## sapphire (Al$_2$O$_3$), pair made of a F-on-O substitution and a F-on-O substitution ($\mathrm{F_{O}}$–$\mathrm{F_{O}}$), charge -1, spin 1/2, about C1 symmetry, nucleus: O with 3 Al at 1.82 to 1.89 Å, 2.45 Å from the atom with the most spin
HSE results
remark: this charge is never the stable one
net p spin on the atom (in its PAW sphere): 0.028 electrons

## wurtzite ZnO, pair made of an Ag-on-Zn substitution and an In-on-Zn substitution ($\mathrm{Ag_{Zn}}$–$\mathrm{In_{Zn}}$), charge +1, spin 1/2, about C1 symmetry, nucleus: O with 4 Zn at 1.97 to 2.01 Å, 3.06 Å from the atom with the most spin
HSE results
net p spin on the atom (in its PAW sphere): 0.011 electrons